Within HSE06, TiSn2O6 (space group P42/mnm, tetragonal) is found to have a complexity factor of the electrons in HSE06 of 1.1, an electron mass in HSE06, in the lightest direction of 0.55 mₑ, an electron mass in HSE06, in the heaviest direction of 1.57 mₑ, a least vertical distance from the electrons' band to the next, near its edge, in HSE06 of 0.96 eV, an assured complexity factor of the electrons in HSE06 of 1.1 and an assured density-of-states mass of the electrons in HSE06 of 1.05 mₑ.
Within HSE06, AcAlO3 (space group Pm-3m) is found to have a complexity factor of the electrons in HSE06 of 2, an electron mass in HSE06, in the lightest direction of 0.43 mₑ, an electron mass in HSE06, in the heaviest direction of 0.43 mₑ, a least vertical distance from the electrons' band to the next, near its edge, in HSE06 of 0.00 eV, an assured complexity factor of the electrons in HSE06 of 2 and an assured density-of-states mass of the electrons in HSE06 of 0.67 mₑ.